We ran PBEsol on HfAs₂ (space group Pnma, No. 62) (structure optimized with r2SCAN, axes chosen so that c > a > b) and found that its ballistic conductance per area (across the (111) plane) is 0.0754 ×10¹⁵ S/m².
We ran HSE06 on the Σ19 (331)[1-10] symmetric tilt grain boundary in diamond-cubic C (remark: not checked against measurements) and found that its grain boundary energy is 1.863 J/m².
When the metal atom (of those within 4 Å) whose 1s level changes most at an O vacancy (charge +2) in amorphous In-Ga-Zn oxide (In:Ga:Zn = 2:1:3) is calculated with r²SCAN (remark: such values missed their lab check, which had only other elements; a learned potential made the glass), the size of the quadrupole coupling C_Q of ¹¹⁵In (mean over 4 sites where that is In) is 387 MHz, the size of the quadrupole coupling C_Q of ¹¹⁵In (lowest of 4 sites where that is In) is 340 MHz, the size of the quadrupole coupling C_Q of ¹¹⁵In (highest of 4 sites where that is In) is 433 MHz and the scatter (1σ) of the size of the quadrupole coupling C_Q of ¹¹⁵In (over 4 sites where that is In) is 38 MHz.
We ran r2SCAN ΔSCF on an O atom (bonded to 1 H at 0.99 Å, 1 Si at 1.67 Å and 1 Ti at 2.19 Å; bonded to the added H; 2.1 Å into the amorphous SiO2 from the electrode's outer plane) at interstitial H (2.3 Å into the amorphous SiO2 from the electrode's outer plane) in a stack of amorphous HfO2 and amorphous SiO2 between TiN(001) electrodes with 1.7 more O per nm² (remark: atoms' shifts narrowly missed their lab check; one small model of the interface) and found that its core-level O 1s binding-energy shift (relative to the same atom without the defect) is 2.62 eV.
We ran LAK + Landauer transport on Si at a (11-22)[1-100] STGB in hcp Ru (substitutional solute on the Ru site, 4.23 atoms nm⁻²) (remark: the same calculation in r2SCAN missed its lab check on pure metals' clean boundaries; may not be converged) and found that its specific resistance added to the clean boundary's is 0.343 fΩ m², its specific resistance is 0.736 fΩ m², its mean electron reflection probability is 55.4 % and its Landauer conductance per area is 0.7519 ×10¹⁵ S/m².
We ran transition-state theory on HSE06-D3(BJ)//r2SCAN+rVV10 on the reaction O-[C3H9Si]* + Hf(NMe2)4 → O-Hf(NMe2)3* + [C3H9Si]NMe2 (Hf(NMe2)4 = tetrakis(dimethylamido)hafnium) at a full inhibitor layer of (dimethylamino)trimethylsilane (bound by SiMe3(NMe2) + H* → SiC3H9* + C2H7N; 3.4 per nm²), less one molecule per cell, on OH-terminated amorphous TiO₂ (4.1 OH nm⁻²) (at a gas pressure of 10 Pa, in a 1.46 nm² simulation cell) (remark: not checked against measurements; an unconfirmed saddle; one patch of a glass that a learned potential made; with estimated vibrations) and found that its log10 of the rate constant of the reaction from the adsorbed state in s⁻¹ (250 °C) is -11.1.
We ran r2SCAN ΔSCF on r2SCAN+rVV10 geometries on a surface Ti atom (bonded to 5 N, and to Cl of the adsorbate; 0.1 Å below the adsorbate-free surface's top heavy atom) beside intact adsorbed SiMe3Cl on clean TiN(100) surface (surface concentration Γ = 0.86 nm⁻²) (remark: its lab check passed, but had no case like this; at best metastable, as a reacted form is lower) and found that its core-level Ti 2p3/2 binding-energy shift (relative to the substrate's own line) is 0.09 eV, its initial-state part of the Ti 2p3/2 shift (relative to the substrate's own line) is 0.18 eV and its final-state (screening) part of the Ti 2p3/2 shift (relative to the substrate's own line) is -0.09 eV.
When the reaction Mo(N(CH3)2)3(NH2)* → Mo(N(CH3)2)3* + NH2* on Mo/N-terminated β-Mo2N(001) is calculated with r2SCAN+rVV10//rev-vdW-DF2 (remark: this method puts whole depositions too far uphill), the reaction energy (each species adsorbed separately) is -0.34 eV.
We ran r2SCAN+rVV10 with HSE06 band edges on a Mgᵢ center in h-BN (remark: a lower state may be missing; the carriers may be the host's own; an unsure finite-size correction; the host's gap may be too narrow) and found that its transition level above valence band (+2/+1) is 3.78 eV and its transition level below conduction band (+2/+1) is 1.73 eV.
We ran ωB97M-V//ωB97X-D3(BJ) on gaseous Te(iPr)⁻ (anion of: isopropyltellurium) and found that its ground-state spin multiplicity is 1.
When one Sb atom on free-standing monolayer 1H-WS2 with two neighbouring empty S columns (where it lands, in a periodic sheet of 77 atoms) is calculated with HSE06+rVV10 on r2SCAN+rVV10 geometries, the highest filled level relative to the vacuum (on the atom's side) is -5.98 eV and the lowest empty level relative to the vacuum (on the atom's side) is -5.28 eV.
We ran rev-vdW-DF2//r2SCAN+rVV10 on the reaction OH(surface) + 1/2 Br2(g) → Br(surface) + 1/2 O2(g) + 1/2 H2(g) on amorphous HfO2 with 6.7 OH per nm², after replacing 3.3 OH per nm² by Br (1.20 nm² cell) (remark: not checked against measurements; a rebuilt layer, which a real surface needn't reach; one patch of a glass that a learned potential made) and found that its mean reaction energy (from zero up to this coverage) is 1.57 eV.
When the reaction RhF₆* + B* → RhF₅* + BF* on the Rh(111) surface is calculated with harmonic transition-state theory on r2SCAN+rVV10//rev-vdW-DF2 (remark: the same calculation in rev-vdW-DF2 missed its lab check on barriers; the energy of spin polarization is rev-vdW-DF2's; the slab's lower magnetic state isn't used), the log10 of the forward rate constant in s⁻¹ (200 °C, per site at unit coverages) is 7.4, the log10 of the forward rate constant in s⁻¹ (300 °C, per site at unit coverages) is 8.3, the log10 of the forward rate constant in s⁻¹ (400 °C, per site at unit coverages) is 8.9 and the log10 of the backward rate constant in s⁻¹ (300 °C, per site at unit coverages) is -22.0.
When the surface reaction WOCl_ads → WCl_ads + O_ads on single-crystal W(110) is calculated with rev-vdW-DF2 (remark: this method puts whole depositions too far uphill), the reaction energy (each species adsorbed separately) is 0.06 eV.
When the aqueous cleavage of the Si-O bond of Si(CH3)2-O in the ring Si(CH3)2O(SiH2O)2 (a cluster model of a low-k organosilicate) by OH⁻ (3 additional explicit water molecules, 1 M etchant, associative mechanism) is calculated with ωB97M-V/SMD//B3LYP-D4 (remark: this method missed its lab check; the change with temperature is unreliable), the Gibbs energy barrier at 80 °C (largest rise from the reactants or any minimum reached first) is 69.1 kJ/mol and the log10 of the Eyring rate per bond in s⁻¹ (80 °C, 1 mol/L of etchant) is 2.6.
We ran HSE06 on r2SCAN geometries on an In atom (bonded to 6 O; 3.87 Å from the defect) at interstitial H (charge +1; as a hydroxyl; nearest metals Zn at 2.3 Å, Ga at 2.4 Å, Zn at 2.7 Å, In at 2.8 Å and Ga at 2.9 Å) in a-In–Ga–Zn–O with cation ratio In:Ga:Zn = 3:1:2 (remark: such values missed their lab check, which had only other elements; a learned potential made the glass) and found that its quadrupole coupling C_Q of ¹¹⁵In is -235 MHz.